Computed values

YScAsSe in R3m by r²SCAN (remark: metallic, and in good metals electrons carry most of the heat) → K/μ 1.57, longitudinal wave velocity 5.38 km/s, S-wave velocity V$_{S}$ 3.15 km/s, Debye-averaged speed of sound 3.50 km/s, Debye temperature θ$_{D}$ 368 K, minimum lattice thermal conductivity 0.81 W m-1 K-1
Ca3Mg2Fe(CO3)6 in P-1 by r2SCAN+U → Fe 3d orbital occupancy per atom 6.2, Fe 3d-band center vs. VBM (occupied states) -3.19 eV, C 2p orbital occupancy per atom 1.4, C 2p-band center vs. VBM (occupied states) -7.58 eV, O 2p orbital occupancy per atom 4.9, O 2p-band center vs. VBM (occupied states) -4.72 eV